Computed values

Formula, Case, Functional, Remark, Binding energy (positive if bound) relative to 2 separate atoms of interstitial H 5.8 Å into the amorphous InGaZn4O7 (Fermi level at mid-gap of amorphous InGaZn4O7) [eV]
a Zn vacancy with added 2 H near the interface of amorphous HfO2 on amorphous InGaZn4O7, 2.2 Å into the amorphous InGaZn4O7 from interface 1, r²SCAN, "one site in one model; includes a wider rearrangement of the stack; binding against interstitial H probably comes from the glass's unlike sites, not an attraction; not checked against measurements", 1.69